{"compound": "ordered Hf0.25Zr0.75F2", "space_group": "No. 160", "method": "DD-PBE0", "theoretical Eg [eV]": 2.3}
{"compound": "Cu3Ag3Al2", "space_group": "No. 189", "method": "optB88-vdW", "theoretical Eg [eV]": 0.0}
{"compound": "Ir4P4Te3S", "space_group": "No. 146", "method": "DFT-PBEsol", "theoretical Eg [eV]": 0.8}
{"compound": "NbWMo3", "space_group": "No. 63", "method": "DFT (LDA)", "theoretical Eg [eV]": 0.0}